Compound	Space group	Functional	Interband ε2 (0.5 eV)	Interband ε2 (0.75 eV)	Interband ε2 (1 eV)	Interband ε2 (1.25 eV)	Interband ε2 (1.5 eV)	Interband ε2 (2 eV)
Y2Au3Ga	Pmm2	r²SCAN	78	54	41	25	16	11
La12InSi6	Im-3	r²SCAN	37	43	36	31	28	22